Simulation summary

r2SCAN+U+rVV10 gives lithium vanadium chloride (LiVCl$_3$) (P6$_3$22) a largest site-resolved magnetic moment of 2.43 Bohr magnetons, a μ$_{0M}$ of 0.00 T and an energy of the lowest non-ferromagnetic order relative to the ferromagnetic state of -134 meV per magnetic atom.

Experimentally, KNiF3 (Pm-3m) has an ordered moment of 2.2 μB (perovskite, for Ni). PBE0 gives cubic perovskite potassium nickel trifluoride a largest site-resolved magnetic moment of 1.75 Bohr magnetons, a μ$_{0M}$ of 0.00 T and an energy of the lowest non-ferromagnetic order relative to the ferromagnetic state of -67 meV per magnetic atom.

r2SCAN+rVV10 predicts that EuCl2 (Fm-3m) has a largest site-resolved magnetic moment of 6.90 Bohr magnetons, a μ$_{0M}$ of 1.00 T and an energy of the lowest non-ferromagnetic order relative to the ferromagnetic state of 2 meV per magnetic atom.

r2SCAN+U gives nickel manganese fluoride (Ni$_4$Mn$_5$F$_{18}$) (P321) a largest site-resolved magnetic moment of 4.26 Bohr magnetons, a μ$_{0M}$ of 0.04 T and an energy of the lowest non-ferromagnetic order relative to the ferromagnetic state of -24 meV per magnetic atom.

r2SCAN meta-GGA predicts that yttrium cobalt phosphide (YCo$_4$P$_2$) (P4$_2$/mnm) (remark: the magnetic order is undecided) has a largest site-resolved magnetic moment of 1.50 Bohr magnetons, a μ$_{0M}$ of 0.72 T, an absolute value of the spin polarization at E$_F$ of 11 % and an energy of the lowest non-ferromagnetic order relative to the ferromagnetic state of 3 meV per magnetic atom.

As measured, CsMnF4 (phase not stated) has an ordered moment of 4.04 μB (powder, for Mn, neutron diffraction). r2SCAN+U predicts that cesium manganese fluoride (CsMnF$_4$) (Pbam) (remark: the magnetic order is undecided) has a largest site-resolved magnetic moment of 3.29 Bohr magnetons, a μ$_{0M}$ of 0.46 T and an energy of the lowest non-ferromagnetic order relative to the ferromagnetic state of 0.0 meV per magnetic atom.

r2SCAN+U gives K$_2$Ni$_2$(TeO$_3$)$_3$ (R3m) a largest site-resolved magnetic moment of 1.71 Bohr magnetons, a μ$_{0M}$ of 0.00 T and an energy of the lowest non-ferromagnetic order relative to the ferromagnetic state of -4 meV per magnetic atom.

r2SCAN+U predicts that barium lanthanum iron oxide (Ba$_3$LaFeO$_5$) (R3m) has a largest site-resolved magnetic moment of 2.69 Bohr magnetons, a μ$_{0M}$ of 0.00 T and an energy of the lowest non-ferromagnetic order relative to the ferromagnetic state of -5 meV per magnetic atom.